{"compound": "Hg2CdSeTe2", "space_group": "Imm2", "system": "(100) facet, 11.3 Å thick film", "method": "MACE-MPA-0 (machine-learned potential)", "surface energy [J/m2]": 0.12}
{"compound": "GdSr2O4", "space_group": "Pbam", "system": "(100) facet, 12.2 Å thick film", "method": "SevenNet-0 (machine-learned potential)", "surface energy [J/m2]": 0.96}
{"compound": "Al5P2As3", "space_group": "C2", "system": "(100) facet, 13.3 Å thick film", "method": "PET-MAD-S 1.6 (machine-learned potential)", "surface energy [J/m2]": 1.61}
{"compound": "Al5Ni2RhRu2", "space_group": "P4mm", "system": "(110) facet, 6.3 Å thick film", "method": "vdW-DF-C09", "remark": "doubtful: it includes the strain energy of another functional's geometry", "surface energy [J/m2]": 2.44}
{"compound": "Ti2HfC2", "space_group": "R-3m", "system": "(11-20) facet, 7.9 Å thick film", "method": "r2SCAN", "surface energy [J/m2]": 2.93}
{"compound": "CoMn", "space_group": "Pmma", "system": "(100) facet, 5.8 Å thick film", "method": "r²SCAN+SOC", "remark": "doubtful: it includes the strain energy of another functional's geometry", "surface energy [J/m2]": 2.24}
{"compound": "KLiO", "space_group": "Cmce", "system": "(110) surface, 12.8 Å film", "method": "r²SCAN+D4", "surface energy [J/m2]": 0.56}
{"compound": "Co2Rh", "space_group": "P4/nmm", "system": "(101) facet, 10.0 Å thick film", "method": "SevenNet-l3i5 (machine-learned potential)", "surface energy [J/m2]": 2.20}
{"compound": "Zn3Ti2Hf", "space_group": "P4/mmm", "system": "(101) facet, 12.0 Å thick film", "method": "PET-OMat-S (machine-learned potential)", "surface energy [J/m2]": 1.75}
{"compound": "Mg2SeTe", "space_group": "I-42d", "system": "(110) surface, 13.1 Å film", "method": "r²SCAN+D4", "surface energy [J/m2]": 0.52}
{"compound": "VNa2KO4", "space_group": "I-42m", "system": "(100) facet, 8.6 Å thick film", "method": "vdW-DF-cx", "remark": "doubtful: it includes the strain energy of another functional's geometry", "surface energy [J/m2]": 0.68}
{"compound": "CuAgSb", "space_group": "P4/nmm", "system": "(001) facet, 12.6 Å thick film", "method": "PBEsol", "surface energy [J/m2]": 0.57}
{"compound": "InPt2Hf2Sb", "space_group": "I-42d", "system": "(110) facet, 8.9 Å thick film", "method": "LDA", "remark": "doubtful: it includes the strain energy of another functional's geometry", "surface energy [J/m2]": 2.12}
{"compound": "Al2Pd4YCa", "space_group": "P-6m2", "system": "(11-20) facet, 4.3 Å thick film", "method": "SevenNet-0 (machine-learned potential)", "surface energy [J/m2]": 1.06}
{"compound": "L12 Pd3Fe", "system": "(311) facet, 6.9 Å thick film", "method": "PBEsol", "surface energy [J/m2]": 2.04}
{"compound": "SnPb2SSe2", "space_group": "Imm2", "system": "(100) facet, 8.4 Å thick film", "method": "SCAN", "remark": "doubtful: it includes the strain energy of another functional's geometry", "surface energy [J/m2]": 0.26}